Calculated properties

1. non-crystalline InGaZnO4, O atom (bonded to 1 In, 1 Ga and 1 Zn; 3.27 Å from the defect) at an O vacancy (charge +2; the missing O was bonded to 2 In and 1 Ga; nearest metals In at 2.3 Å, Ga at 2.9 Å, In at 3.0 Å, Ga at 3.7 Å and Ga at 3.8 Å): DFT-r2SCAN (remark: such values missed their lab check; a learned potential made the glass) quadrupole coupling C_Q of ¹⁷O 4.78 MHz, field-gradient asymmetry η 0.66
2. non-crystalline In–Ga–Zn oxide with [In]:[Ga]:[Zn] = 1:1:2, O atom (bonded to 1 In and 2 Ga; 2.73 Å from the defect) at an O vacancy holding one H (charge +1; as H on metal; the missing O was bonded to 2 Ga and 1 Zn; nearest metals Ga at 1.7 Å, Ga at 1.9 Å, Zn at 2.0 Å, In at 3.2 Å and Zn at 3.4 Å): DFT-r2SCAN (remark: such values missed their lab check; a learned potential made the glass) quadrupole coupling C_Q of ¹⁷O 6.26 MHz, field-gradient asymmetry η 0.08
3. amorphous In-Ga-Zn oxide (In:Ga:Zn = 3:1:1), O atom (bonded to 2 In and 1 Ga; to 3 In and 1 Ga without the defect; 2.81 Å from the defect) at interstitial H (charge -1; as H on metal; nearest metals In at 2.0 Å, In at 2.0 Å, In at 2.8 Å, In at 2.9 Å and In at 3.0 Å): HSE06 on r2SCAN geometries (remark: such values missed their lab check; a learned potential made the glass; usually not the lowest form at this charge; includes a lasting rearrangement of the glass) quadrupole coupling C_Q of ¹⁷O -1.75 MHz
4. amorphous Ga2O3, O atom (bonded to 3 Ga; 2.65 Å from the defect) at an O vacancy holding one H (charge -1; as H on metal; the missing O was bonded to 3 Ga; nearest metals Ga at 1.7 Å, Ga at 1.9 Å, Ga at 2.2 Å, Ga at 2.7 Å and Ga at 3.2 Å): DFT-r2SCAN (remark: such values missed their lab check; a learned potential made the glass; metals trap two of the electrons, and in HSE06 such forms are almost never as stable as charge +1) quadrupole coupling C_Q of ¹⁷O 5.31 MHz, field-gradient asymmetry η 0.44
5. non-crystalline In–Ga–Zn oxide with [In]:[Ga]:[Zn] = 2:2:1, O atom (neighbours Zn at 1.97 Å (which has 4 O), In at 2.10 Å (5 O), In at 2.15 Å (5 O), In at 2.55 Å (6 O); 3.25 Å from the defect) at interstitial H (charge -1; as H on metal; nearest metals Ga at 1.6 Å, In at 2.7 Å, Zn at 2.8 Å, In at 3.1 Å and Ga at 3.5 Å): LAK on r2SCAN geometries (remark: such values missed their lab check; a learned potential made the glass; usually not the lowest form at this charge; includes a lasting rearrangement of the glass) quadrupole coupling C_Q of ¹⁷O 3.09 MHz, field-gradient asymmetry η 0.58
6. In-Ga-O in the amorphous phase (In:Ga at. ratio 1:1), O atom (neighbours Ga at 1.89 Å (which has 4 O), In at 2.08 Å (4 O), In at 2.18 Å (5 O); 2.12 Å from the defect) at an O vacancy (charge +2; the missing O was bonded to 2 In and 1 Ga; nearest metals In at 2.2 Å, In at 2.4 Å, Ga at 2.8 Å, Ga at 3.1 Å and Ga at 3.4 Å): LAK on r2SCAN geometries (remark: such values missed their lab check; a learned potential made the glass; includes a lasting rearrangement of the glass) quadrupole coupling C_Q of ¹⁷O 5.12 MHz, field-gradient asymmetry η 0.61
7. non-crystalline In–Ga–Zn oxide with [In]:[Ga]:[Zn] = 3:1:2, O atom (bonded to 2 In, 1 Ga and 1 Zn at 1.82 to 2.62 Å), melt-quench model no. 6, without defects: LAK on r2SCAN geometries (remark: such values missed their lab check; a learned potential made the glass) quadrupole coupling C_Q of ¹⁷O 4.11 MHz
8. non-crystalline In–Ga–Zn oxide with [In]:[Ga]:[Zn] = 4:2:3, O atom (bonded to 1 In and 3 Zn; 3.26 Å from the defect) at interstitial H (charge +1; as a hydroxyl; nearest metals Zn at 2.5 Å, Zn at 2.5 Å, In at 2.5 Å, Ga at 2.8 Å and Ga at 2.8 Å): LAK on r2SCAN geometries (remark: such values missed their lab check; a learned potential made the glass) quadrupole coupling C_Q of ¹⁷O -3.26 MHz
9. non-crystalline In–Ga–Zn oxide with [In]:[Ga]:[Zn] = 2:1:3, O atom (bonded to 2 Ga and 1 Zn; 3.14 Å from the defect) at interstitial H (charge +1; as a hydroxyl; nearest metals Zn at 2.3 Å, In at 2.3 Å, Zn at 2.4 Å, Ga at 2.7 Å and Zn at 3.0 Å): LAK on r2SCAN geometries (remark: such values missed their lab check; a learned potential made the glass) quadrupole coupling C_Q of ¹⁷O 4.28 MHz
10. Ga-Zn-O in the amorphous phase (Ga:Zn at. ratio 5:1), O atom (neighbours Ga at 1.79 Å (which has 4 O), Ga at 1.81 Å (5 O); 2.86 Å from the defect) at an O vacancy holding one H (charge -1; as H on metal; the missing O was bonded to 3 Ga; nearest metals Ga at 1.5 Å, Ga at 1.7 Å, Ga at 2.1 Å, Ga at 3.2 Å and Ga at 3.4 Å): DFT-r2SCAN (remark: such values missed their lab check; a learned potential made the glass; metals trap two of the electrons, and in HSE06 such forms are almost never as stable as charge +1) quadrupole coupling C_Q of ¹⁷O 5.82 MHz, field-gradient asymmetry η 0.65